formula, symmetry, theory, formation energy [eV atom⁻¹]
monoclinic KNaCdO2, C2/m, r²SCAN, -1.30
rhombohedral ZrNi8Au3, R3m, r²SCAN, -0.12
triclinic C19H15FeNO3, P-1, r2SCAN+rVV10, -0.03
monoclinic In3NpCl6, P2_1/c, r2SCAN+U, -1.52